| Crystal | Symmetry | System | Functional | Remark | Result |
|---|---|---|---|---|---|
| trigonal Al2GaN3 | No. 156 | shear strain of +4.5% between the [11-20] and [1-100] directions | PBEsol | doubtful | mh* (harmonic average over directions) 0.582 m0 |
| LaScBr4Cl2 | Pm | -0.75% uniaxial strain along [001] | SCAN | doubtful: the cell may not be fully relaxed | mh* (harmonic average over directions) 2.224 m0 |
| ZnSnO2 | P4mm | at 3 GPa | rev-vdW-DF2 | doubtful | mh* (harmonic average over directions) 0.703 m0 |
| MgPbGe2N4 | Cm | at 2 GPa | rev-vdW-DF2 | doubtful | mh* (harmonic average over directions) 0.702 m0 |
| orthorhombic ordered Sn0.625Ge0.375O | No. 44 | - | r²SCAN+rVV10 | - | mh* (harmonic average over directions) 1.620 m0 |
| rhombohedral Al5In2As5Sb2 | No. 160 | under biaxial strain of -2% in the (0001) plane | PBE | - | mh* (harmonic average over directions) 0.146 m0; elastic strain energy 8.518 meV/atom; ⟨σ∥⟩ (tension positive) -2.588 GPa |
| orthorhombic ordered Ba0.5Sr0.5Hf0.5Ti0.5O3 | No. 47 | uniaxial [001] strain of +0.75% | PBE | doubtful | mh* (harmonic average over directions) 1.294 m0 |
| Pb5STe4 | I4/mmm | - | r2SCAN | - | mh* (harmonic average over directions) 0.118 m0 |
| orthorhombic BeBrCl | No. 46 | uniaxial [001] strain of -2% | LDA | doubtful | mh* (harmonic average over directions) 4.283 m0 |
| trigonal AlGa2As3 | No. 156 | under biaxial strain of +1.2% in the (0001) plane | GLLB-SC | - | mh* (harmonic average over directions) 0.186 m0 |
| rock-salt LiCl | - | under biaxial strain of +1.5% in the (110) plane | PBE+D4 | doubtful | mh* (harmonic average over directions) 1.161 m0 |
| SnGe2SiO8 | C2/m | -3% biaxial strain in the (001) plane | r²SCAN+D3(BJ) | - | mh* (harmonic average over directions) 1.549 m0 |
| monoclinic V2BiLiO7 | No. 5 | uniaxial ε_[001] = +1.6%, ε⊥ = 0 | PBEsol | - | mh* (harmonic average over directions) 1.351 m0; elastic strain energy 0.777 meV/atom; longitudinal stress in uniaxial tension (+) or compression (−) 1.548 GPa |
| trigonal ordered Al0.5Ga0.5N | No. 156 | - | rSCAN | - | mh* (harmonic average over directions) 0.668 m0 |
| CuI | - | sheet | rSCAN | - | mh* (harmonic average over directions) 0.776 m0 |
| trigonal NaCs2F3 | No. 164 | - | PBEsol | doubtful | mh* (harmonic average over directions) 2.304 m0 |
| KLiTa2O6 | R32 | - | TPSS | - | mh* (harmonic average over directions) 1.952 m0 |
| h-BN | - | - | rVV10 | doubtful | mh* (harmonic average over directions) 1.167 m0 |
| monoclinic Ga4CaO7 | No. 15 | under biaxial strain of +2% in the (001) plane | PBE+D3 | doubtful | mh* (harmonic average over directions) 1.717 m0 |
| tetragonal ordered Sc0.6In0.2Al0.2N | No. 107 | - | PBE | - | mh* (harmonic average over directions) 0.342 m0 |
| orthorhombic ZnCa3O4 | No. 25 | - | PBEsol | doubtful | mh* (harmonic average over directions) 1.415 m0 |
| orthorhombic K2SbNbO6 | No. 25 | - | RPBE | doubtful | mh* (harmonic average over directions) 1.253 m0 |
| C3Si3N8 | R3 | - | PBEsol | doubtful | mh* (harmonic average over directions) 2.703 m0 |
| tetragonal W2ScNaO8 | No. 82 | - | r2SCAN | doubtful | mh* (harmonic average over directions) 2.095 m0 |